DFT results

Compound	Method	Remark	Result
gas-phase reaction MoO(OiPr)4 → Mo(O)H(OiPr)3 + Me2CO	ωB97M-V	not checked against measurements	enthalpy of activation, ΔH‡, at T = 298 K for one step 160.7 kJ/mol; Δ‡G (one step, 298 K, 1 bar) 162 kJ/mol; Δ‡G (one step, 500 K, 1 bar) 161 kJ/mol; Δ‡G (one step, 700 K, 1 bar) 160 kJ/mol; one-step activation entropy at 298 K and 1 bar -3 J/(mol K)
homogeneous gas reaction WOCl₄ + CH₃OH → W(CH₃O)(OH)Cl₄ (addition route)	ωB97M-V//ωB97X-D3(BJ) (ωB97X-V for some structures)	not checked against measurements	ΔH‡ (298 K, singlet path, vs. separated reactants) 65.7 kJ/mol
gas-phase proton-transfer reaction Pt(CH₂CHCH₂)₂ + HCl → Pt(CH₂CHCH₂)Cl + CH₃CHCH₂	ωB97M-V//ωB97X-D3(BJ)	this method missed its lab check on activation energies; a lower saddle may exist	ΔH‡ (298 K, singlet path, vs. separated reactants) 75.7 kJ/mol
the gas-phase reaction P(OiPr)3 → PH(OiPr)2 + Me2CO	r²SCAN-D4//PBE0-D3(BJ)	not checked against measurements	enthalpy of activation, ΔH‡, at T = 298 K for one step 228.2 kJ/mol
gas-phase reaction SiCl3OC(CH3)(CHC(CH3)(O)) → CH3C(O)CHCCH2 + SiCl3OH	rev-vdW-DF2//PBE0-D3(BJ)	the same calculation in ωB97M-V missed its lab check on main-group barriers	ΔH‡ at 298 K for one step 278.6 kJ/mol
gas-phase formation of AlH(CH₃)Cl and BCl₂CH₃ from AlH(CH₃)₂ and BCl₃ via ligand exchange	r²SCAN-D4//ωB97X-D3(BJ)	not checked against measurements	ΔH‡ (298 K, singlet path, vs. separated reactants) -3.0 kJ/mol
gas-phase reaction P(NMe2)3 + H2O → P(NMe2)2(OH) + HNMe2	ωB97M-V//PBE0-D3(BJ)	not checked against measurements; the barrier from the reactants' complex may be much higher	enthalpy of activation at 298 K (one step, relative to separated reactants) 121.5 kJ/mol; ΔG^‡ at 298 K, 1 bar for one step, referenced to isolated reactants 171 kJ/mol; ΔG^‡ at 500 K, 1 bar for one step, referenced to isolated reactants 204 kJ/mol; ΔG^‡ at 700 K, 1 bar for one step, referenced to isolated reactants 237 kJ/mol
gas-phase reaction AlEt3 + H2S → AlEt2(SH) + C2H6	PBE0-D3(BJ)	not checked against measurements; the barrier from the reactants' complex may be much higher	enthalpy of activation at 298 K (one step, relative to separated reactants) -9.7 kJ/mol; activation entropy at 298 K and 1 bar for a single step, relative to separated reactants -161 J/(mol K)
gas-phase reaction Ta(NtBu)(NEtMe)3 + NH3 → Ta(NtBu)(NH2)(NEtMe)2 + HNEtMe	ωB97M-V//PBE0-D3(BJ)	not checked against measurements; the barrier from the reactants' complex may be much higher	enthalpy of activation at 298 K (one step, relative to separated reactants) 27.6 kJ/mol; ΔG^‡ at 298 K, 1 bar for one step, referenced to isolated reactants 78 kJ/mol; ΔG^‡ at 500 K, 1 bar for one step, referenced to isolated reactants 112 kJ/mol; ΔG^‡ at 700 K, 1 bar for one step, referenced to isolated reactants 146 kJ/mol
the gas-phase reaction Al(CH3CH(CH2)CH3)2(N(CH3)2) → AlH(CH3CH(CH2)CH3)(N(CH3)2) + CH3C(CH2)CH3	rev-vdW-DF2//PBE0-D3(BJ)	the same calculation in ωB97M-V missed its lab check on main-group barriers	ΔH‡ at 298 K for one step 111.7 kJ/mol
the gas-phase reaction AsH2(NMe2) → AsH3 + MeN=CH2	ωB97M-V//PBE0-D3(BJ)	not checked against measurements	enthalpy of activation, ΔH‡, at T = 298 K for one step 335.9 kJ/mol; Δ‡G (one step, 298 K, 1 bar) 337 kJ/mol; Δ‡G (one step, 500 K, 1 bar) 338 kJ/mol; Δ‡G (one step, 700 K, 1 bar) 338 kJ/mol
the gas-phase reaction SiF4 + NH3 → SiF3(NH2) + HF	ωB97M-V//PBE0-D3(BJ)	not checked against measurements; the barrier from the reactants' complex may be much higher	enthalpy of activation at 298 K (one step, relative to separated reactants) 100.3 kJ/mol; ΔG^‡ at 298 K, 1 bar for one step, referenced to isolated reactants 141 kJ/mol; ΔG^‡ at 500 K, 1 bar for one step, referenced to isolated reactants 169 kJ/mol; ΔG^‡ at 700 K, 1 bar for one step, referenced to isolated reactants 197 kJ/mol
the gas-phase reaction Zn(nPr)Cl → ZnHCl + propene	ωB97M-V//PBE0-D3(BJ)	not checked against measurements	enthalpy of activation, ΔH‡, at T = 298 K for one step 204.7 kJ/mol; Δ‡G (one step, 298 K, 1 bar) 208 kJ/mol; Δ‡G (one step, 500 K, 1 bar) 209 kJ/mol; Δ‡G (one step, 700 K, 1 bar) 209 kJ/mol
the gas-phase abstraction MoO2F2 + H → MoO2F + HF	r²SCAN-D4//ωB97X-D3(BJ)	the same calculation in ωB97M-V missed its lab check on activation energies	doublet TS enthalpy relative to isolated reactants (T = 298 K) 39.9 kJ/mol
gas-phase reaction WMe6 + NH3 → WMe5(NH2) + CH4	CCSD(T)//PBE0-D3(BJ)	not checked against measurements; the barrier from the reactants' complex may be much higher	enthalpy of activation at 298 K (one step, relative to separated reactants) 59.6 kJ/mol
gas-phase reaction Si(CH3)3(OC(CF3)(CHC(CF3)(O))) → Si(CH3)3(OH) + CF3CCC(CF3)O	ωB97M(2)//PBE0-D3(BJ)	the same calculation in ωB97M-V missed its lab check on main-group barriers	ΔH‡ at 298 K for one step 307.8 kJ/mol